| Crystal | Symmetry | Case | Theory | Remark | Result |
|---|---|---|---|---|---|
| La2Rh2Zn | C2/c | (001) surface, 7.7 Å film | optB88-vdW | - | near-Fermi-level density of states (DOS, window half-width ≈ 0.2 eV) 0.576 states/eV per atom |
| cubic ScAgZn2 | Fm-3m | (110) face, 9.0 Å thick | r2SCAN+SOC | - | near-Fermi-level density of states (DOS, window half-width ≈ 0.2 eV) 0.372 states/eV per atom |
| cubic Te (tellurium) | Pm-3m | (001) face, 16.2 Å thick | r2SCAN+SOC | - | near-Fermi-level density of states (DOS, window half-width ≈ 0.2 eV) 0.614 states/eV per atom |
| monoclinic Sc2Cr2CSi2 | C2/m | (100) face, 12.7 Å thick | DFT-PBEsol | - | near-Fermi-level density of states (DOS, window half-width ≈ 0.2 eV) 0.596 states/eV per atom; spin polarization around the Fermi energy 13.79 % |
| tetragonal VO (vanadium(II) oxide) | P4/nmm | (100) face, 4.2 Å thick | DFT (LDA) | - | near-Fermi-level density of states (DOS, window half-width ≈ 0.2 eV) 1.063 states/eV per atom |
| Y5SbBi4 | I4/m | - | DFT (r2SCAN) | - | near-Fermi-level density of states (DOS, window half-width ≈ 0.2 eV) 0.115 states/eV per atom |
| tetragonal AgCu | P4/nmm | - | vdW-DF3-opt2 | - | near-Fermi-level density of states (DOS, window half-width ≈ 0.2 eV) 0.295 states/eV per atom |
| hexagonal Ir3Zn | P-6m2 | (11-20) face, 5.4 Å thick | DFT (LDA) | - | near-Fermi-level density of states (DOS, window half-width ≈ 0.2 eV) 1.254 states/eV per atom |
| trigonal WAlN2 | P3m1 | - | r2SCAN+D3(BJ) | - | near-Fermi-level density of states (DOS, window half-width ≈ 0.2 eV) 0.232 states/eV per atom |
| tetragonal TiGa | I41/amd | (001) face, 14.4 Å thick | DFT (LDA) | - | near-Fermi-level density of states (DOS, window half-width ≈ 0.2 eV) 0.675 states/eV per atom |
| orthorhombic YCu2Zn | Pnma | (100) face, 3.4 Å thick | DFT (LDA) | doubtful | near-Fermi-level density of states (DOS, window half-width ≈ 0.2 eV) 0.647 states/eV per atom |
| tetragonal Ti3Nb2C2N3 | I4/mmm | (110) face, 8.6 Å thick | DFT-PBEsol | - | near-Fermi-level density of states (DOS, window half-width ≈ 0.2 eV) 0.422 states/eV per atom |
| tetragonal Pd2InGa | P4/mmm | (110) face, 8.7 Å thick | DFT-PBEsol | - | near-Fermi-level density of states (DOS, window half-width ≈ 0.2 eV) 0.389 states/eV per atom |
| monoclinic Sc6As2S | C2/m | (010) face, 5.6 Å thick | DFT-PBEsol | - | near-Fermi-level density of states (DOS, window half-width ≈ 0.2 eV) 1.239 states/eV per atom |
| Ti2Al | P63/mmc | (10-10) surface, 11.7 Å film | DFT (r2SCAN) | - | near-Fermi-level density of states (DOS, window half-width ≈ 0.2 eV) 1.311 states/eV per atom |
| RuNi4Al5 | C2/m | (100) surface, 11.8 Å film | r2SCAN+rVV10 | - | near-Fermi-level density of states (DOS, window half-width ≈ 0.2 eV) 0.410 states/eV per atom |
| tetragonal TaPdZn2 | P4/mmm | (110) face, 6.1 Å thick | DFT (r2SCAN) | doubtful: the k-mesh, or the interpolation on it, may be too coarse | near-Fermi-level density of states (DOS, window half-width ≈ 0.2 eV) 0.739 states/eV per atom |
| tetragonal HfZr4Zn5 | P4/mmm | (110) face, 9.3 Å thick | optB88-vdW | - | near-Fermi-level density of states (DOS, window half-width ≈ 0.2 eV) 0.894 states/eV per atom |
| Y6Rh5Pd | Cmmm | (010) surface, 21.5 Å film | hybrid DFT (HSE06) | - | near-Fermi-level density of states (DOS, window half-width ≈ 0.2 eV) 0.467 states/eV per atom |
| hexagonal BaPdP | P63/mmc | - | OFR2 | - | near-Fermi-level density of states (DOS, window half-width ≈ 0.2 eV) 0.656 states/eV per atom |
| rhombohedral V4W | R-3m | (0001) face, 13.0 Å thick | DFT (r2SCAN) | - | near-Fermi-level density of states (DOS, window half-width ≈ 0.2 eV) 1.433 states/eV per atom |
| cubic ZrCoNiSn | F-43m | (110) face, 8.8 Å thick | DFT (LDA) | - | near-Fermi-level density of states (DOS, window half-width ≈ 0.2 eV) 0.803 states/eV per atom |
| Heusler NbCo2Al | - | (110) face, 8.3 Å thick | hybrid DFT (HSE06) | - | near-Fermi-level density of states (DOS, window half-width ≈ 0.2 eV) 0.267 states/eV per atom; spin polarization around the Fermi energy 52.16 %; largest atomic spin magnetic moment 1.538 Bohr magnetons |
| orthorhombic La3PSe2 | Immm | (001) face, 6.4 Å thick | r2SCAN+SOC | - | near-Fermi-level density of states (DOS, window half-width ≈ 0.2 eV) 0.365 states/eV per atom |